| crystal | space group | case | theory | remark | result |
|---|---|---|---|---|---|
| SnSi4C5 | P3m1, #156 | - | PBE+D2 | - | hole mass (harmonic mean over directions) 0.610 m_e |
| InGaAl4N6 | Cm | - | r²SCAN+rVV10 | doubtful | hole mass (harmonic mean over directions) 0.977 m_e |
| BaSrHf2O6 | P4/mmm | +1% uniaxial strain along [001] | AM05 | doubtful | hole mass (harmonic mean over directions) 1.204 m_e |
| alpha-LiBO2 | - | -2.25% uniaxial strain along [001] | revTPSS | doubtful | hole mass (harmonic mean over directions) 2.018 m_e |
| HfSnO4 | Cmmm | -1% uniaxial strain along [010] | DFT (PBEsol) | - | hole mass (harmonic mean over directions) 1.635 m_e; energy relative to the unstrained cell 1.739 meV/atom; uniaxial stress, positive in tension -4.201 GPa |
| cubic SrTiO3 | - | - | rev-vdW-DF2 | doubtful | hole mass (harmonic mean over directions) 1.133 m_e |
| MgZn3O4 | P3m1 | -2% biaxial strain in the (0001) plane | DFT-LDA | - | hole mass (harmonic mean over directions) 0.633 m_e; energy relative to the unstrained cell 6.699 meV/atom; mean in-plane stress, positive in tension -4.636 GPa |
| PbCdSeTe | P3m1, #156 | - | DFT (PBE) | - | hole mass (harmonic mean over directions) 0.547 m_e |
| CdHgZn3S5 | R3m, #160 | +1.6% biaxial strain in the (0001) plane, other dimensions held | WC | - | hole mass (harmonic mean over directions) 0.340 m_e; energy relative to the unstrained cell 4.996 meV/atom; mean in-plane stress, positive in tension 2.219 GPa |
| ZrTiO4 | Pmmm, #47 | - | DFT (r2SCAN) | - | hole mass (harmonic mean over directions) 2.214 m_e |
| LaY2ScO6 | P3m1, #156 | - | LDA (VWN) | doubtful | hole mass (harmonic mean over directions) 1.476 m_e |
| Ge4SSe3 | P2_1, #4 | - | GLLB-SC | - | hole mass (harmonic mean over directions) 0.485 m_e |